Simulation summary

Ti2AgAl3 [Cmmm]; PBEsol; enthalpy of formation -0.37 eV atom⁻¹